First-principles data

[r²SCAN] Σ7 (321)[-111] symmetric tilt grain boundary in fluorite CoSi2 (remark: not checked against measurements; may include another fault beside the boundary; a lower structure may exist): interfacial energy of the grain boundary = 1.311 J/m^2, grain boundary expansion (excess volume per unit area) = 0.16 angstrom
[PBEsol on r2SCAN geometries] a-HfO₂ between two Ti₃AlC(001) contacts, Si on Hf's site (3.2 Å into the amorphous HfO2 from the electrode's outer plane; nearest its centre are Si at 0.0 Å, O at 1.6 Å and O at 1.6 Å) in a stack (remark: atoms' shifts narrowly missed their lab check; one small model of the interface; the stack's own moments are left out): initial-state O 1s BE with the defect minus that without it, for one atom 3.0 Å from the defect center = 0.19 eV, initial-state Hf 4f BE with the defect minus that without it, for one atom 3.1 Å from the defect center = 0.24 eV, defect-induced initial-state O 1s binding-energy shift averaged over 2 atoms 3.3 Å from the defect center = 0.16 eV, initial-state Hf 4f BE with the defect minus that without it, for one atom 3.4 Å from the defect center = 0.02 eV, initial-state O 1s BE with the defect minus that without it, for one atom 3.4 Å from the defect center = -0.59 eV, initial-state Hf 4f BE with the defect minus that without it, for one atom 3.5 Å from the defect center = 0.41 eV
[r2SCAN+rVV10] Hf₀.₅Zr₀.₅O₂ (polar orthorhombic, No. 29) doped with La and Ta on 6.25% and 6.25% of the cation sites respectively, zero pressure, single Hf₁₄Zr₁₄La₂Ta₂O₆₄ SQS realization, uniform (no nucleation or domain walls) switching via Pbcm with through-plane O displacement past the cations (remark: this method missed its lab check; real films switch at far lower fields): Ec,int from the path's maximum slope, forward direction = 15.9 MV/cm, homogeneous-switching coercive field from the path's steepest slope, backward = 15.1 MV/cm
[HSE06 on r2SCAN geometries] amorphous In-Zn oxide (In:Zn = 2:1), O atom (bonded to 2 In and 2 Zn; to 2 In and 1 Zn without the defect; 2.96 Å from the defect) at an O vacancy (charge +2; the missing O was bonded to 1 In and 3 Zn; nearest metals Zn at 2.0 Å, Zn at 2.0 Å, Zn at 2.3 Å, In at 2.7 Å and In at 3.3 Å) (remark: such values missed their lab check; a learned potential made the glass): ¹⁷O quadrupolar coupling constant C_Q = 2.74 MHz
[r²SCAN] the (11-21)[1-100] symmetric tilt grain boundary in AlB2-type TiB2: distance from the center of the largest interstitial hole to the nearest nucleus = 1.83 angstrom
[HSE06 ΔSCF on r2SCAN geometries] diamond-cubic germanium (space group #227), pair made of a phosphorus substitutional and a nitrogen substitutional, at the measured lattice, charge 0, atom: N with 3 Ge at 1.94 Å, part of the defect (remark: such values missed their lab check; one k-point can split like atoms by about 0.3 eV): N 1s BE shift referenced to the nitrogen-on-germanium defect with charge -1 = 0.31 eV
[rev-vdW-DF2] atomic H adsorbed on Rh(111) precovered with 9.9 Si per nm², 1.01 nm² cell: nearest-neighbour H_ads–Si_surf distance = 1.50 angstrom
[scalar-relativistic LDA] an isolated pair of neutral Cr and Ru atoms, lowest electronic state found, head-on collision, by centre-of-mass energy (remark: not checked against measurements): r_min(E = 1 eV) = 1.460 angstrom, r_min(E = 3 eV) = 1.422 angstrom, r_min(E = 10 eV) = 1.331 angstrom, r_min(E = 30 eV) = 1.193 angstrom, r_min(E = 100 eV) = 0.991 angstrom, r_min(E = 300 eV) = 0.794 angstrom